Computed values

rhombohedral OPScZn (space group No. 166); DFT-PBEsol (remark: without LO-TO splitting); highest phonon wavenumber at q = 0 (without LO–TO splitting): 524 1/cm